{"formula": "Li2HgHF6", "sg": "C2/m", "case": "(100) surface, 11.2 Å film", "xc": "r²SCAN+SOC", "remark": "doubtful: it includes the strain energy of another functional's geometry", "surface energy [J/m²]": 0.27}
{"formula": "La6RuNi4Al3Sn", "sg": "P-6m2", "case": "neutral Ru-on-Al antisite, 30-atom cell, from the pure elements", "xc": "PET-OMat-S (machine-learned potential)", "formation energy [eV]": 0.99}
{"formula": "monoclinic Ti₅TaN₆", "sg": "#12", "case": "neutral He interstitial, 36-atom cell, from the pure elements", "xc": "DFT-PBEsol", "formation energy [eV]": 4.95}
{"formula": "tetragonal TiNb₂Mo₃ (101)", "sg": "#123", "case": "12.0 Å film", "xc": "MS-B86bl", "remark": "doubtful: it includes the strain energy of another functional's geometry", "surface energy [J/m²]": 2.83}
{"formula": "BaMgIn3", "sg": "I-4m2", "case": "(100) surface, 7.2 Å film", "xc": "DFT-PBEsol", "computed band gap [eV]": 0.00}
{"formula": "monazite-type LaCrO₄", "case": "N incorporated on the O sublattice (site 1 of 4), 1 in 16", "xc": "DFT-HSE06", "substitution energy [eV]": 3.44}
{"formula": "monoclinic SnGeSiC₇", "sg": "#8", "xc": "PET-MAD-S 1.6 (machine-learned potential)", "volume [Å³ per atom]": 9.6}
{"formula": "tetragonal Ta₅W₄Zn (101)", "sg": "#123", "case": "9.5 Å film", "xc": "DFT-PBEsol", "work function [eV]": 4.05}
{"formula": "monoclinic InGaS₂Se (010)", "sg": "#8", "case": "7.6 Å film", "xc": "DFT-HSE06", "computed smallest direct gap [eV]": 2.981}
{"formula": "La2NiTiO6", "sg": "R-3", "case": "neutral O vacancy, 30-atom cell, from the pure elements", "xc": "DFT-HSE06", "remark": "not the ground state; doubtful: it includes the strain energy of another functional's geometry", "formation energy [eV]": 5.51}
{"formula": "rhombohedral HfTaC₂", "sg": "#166", "case": "neutral Ta vacancy defect, 28-atom cell", "xc": "DFT-r2SCAN", "mean outward shift of the defect site's first shell of neighbours [Å]": 0.105, "largest shift of a host atom [Å]": 0.115}
{"formula": "NbPd7", "sg": "I4/mmm", "case": "(100) surface, 7.8 Å film", "xc": "DFT-r2SCAN", "surface energy [J/m²]": 1.89}
{"formula": "hexagonal CaNiCu₄", "sg": "#187", "case": "Mg incorporated on the Ca sublattice, 25% Mg", "xc": "DFT-r2SCAN", "density of states within about 0.4 eV of the Fermi level [states/eV per atom]": 0.369}
{"formula": "tetragonal HfWTi₂O₈", "sg": "#115", "xc": "DFT-HSE06", "density of states within about 0.4 eV of the Fermi level [states/eV per atom]": 0.139}
{"formula": "tetragonal Na₃CoO₂ (100)", "sg": "#136", "case": "9.3 Å film", "xc": "SevenNet-0 (machine-learned potential)", "surface energy [J/m²]": 0.36}
{"formula": "tetragonal Ba₄IrRh₃Sb₄F₄", "sg": "#121", "xc": "DFT-r2SCAN", "formation energy [eV per atom]": -2.06}